r²SCAN+rVV10 run on (001)-oriented polar orthorhombic HfO2 (space group Pca2_1) between short-circuited (110)-oriented tungsten electrodes, 8 cation planes thick, bcc W strained to fit the film, abrupt single-domain model, polarization counted from cubic fluorite, with 1/2 N added for each outermost cation at its top interface, polarized toward the top interface, at the interface that the polarization points away from (remark: not checked against measurements) finished: N_contacts/A for O(film)–W(electrode) = 19.1 per nm², closest O(film)···W(electrode) contact = 2.06 angstrom, average length of interfacial contacts between O atoms of the film and W atoms of the electrode = 2.18 angstrom, N_contacts/A for Hf(film)–W(electrode) = 29.3 per nm², closest Hf(film)···W(electrode) contact = 2.92 angstrom, average length of interfacial contacts between Hf atoms of the film and W atoms of the electrode = 3.45 angstrom